Calculated properties

[DD-PBE0] H interstitial in an amorphous In-Hf mixed oxide (In:Hf = 5:1 by moles of metal), 155-atom sample no. 5, Fermi level at the conduction band minimum, against ½H2 (remark: a learned potential made the glass; the activation energy is too high, to judge by measurements on In-Ga-Zn oxides): E_form,min + E_mig (long-range), charge +1 = 0.49 eV